compound & space group & system & functional & remark & electron affinity χ [eV] \\
\hline
TlSe & I4/mcm & (101) face, slab thickness = 7.8 Å & HSE03 & doubtful: the cells may differ in a second way, such as a distortion that only some of them made, so their differences needn't come from the stated change & 4.08 \\